DFT results

compound  space group  case  functional  remark  result  expt.
F6Rb2Ti  Fm-3m  on the lattice of Cs2TiF6  HSE  -  calculated smallest direct gap 7.322 eV; median energy of the optical transitions 15.54 eV  -
Fe2MnNZn  P4/mmm  -  GGA-PBEsol  -  net moment 0.75 μB/atom  -
Cu2S2SiTe2Zn  C2  +0.75% biaxial strain in the (001) plane  PET-MAD-S 1.6 (machine-learned potential)  -  lowest optical phonon at the zone centre (negative if imaginary) 71.64 cm⁻¹  -
SbScSe3  P21/m  -  HSE  doubtful: it includes the strain energy of another functional's geometry  energy of formation -1.07 eV/atom  -
GeNiSi  Pmn21  -  GGA-PBEsol  -  lowest optical phonon at the zone centre (negative if imaginary) 56.49 cm⁻¹  -
InSbSe4  C2/m  -  optB88-vdW  -  density of states within about 0.2 eV of the Fermi level 0.492 states/eV per atom; shear modulus (Hill average) 13.21 GPa; Young's modulus (Hill average) 35.93 GPa; Poisson's ratio (Hill average) 0.359; longitudinal speed of sound in a polycrystal 3.216 km/s; transverse speed of sound in a polycrystal 1.507 km/s  -
zinc-blende SZn  F-43m  +1% biaxial strain in the (110) plane  DD-PBE0  -  calculated smallest direct gap 3.261 eV  unstrained SZn (β, F-43m): band gap = 3.6 eV (0 K)
Cu4Sn  I4/m  -0.8% biaxial strain in the (001) plane  GGA-PBEsol  -  lowest optical phonon at the zone centre (negative if imaginary) 108.8 cm⁻¹  -
CuAl2-type CuIn2  -  +4.5% shear strain between [001] and [100]  HISS  -  lowest optical phonon at the zone centre (negative if imaginary) 68.83 cm⁻¹  -
LuAgSn  P63mc  -  r2SCAN+SOC  -  density of states within about 0.2 eV of the Fermi level 0.138 states/eV per atom  -
AgBiO3  C2/m  -  r²SCAN  without LO-TO splitting  top optical phonon 535 cm-1  -
Al2InIr3Ru3Zr3  Imm2  -  GGA-PBEsol  -  volume 15.7 Å³/atom  -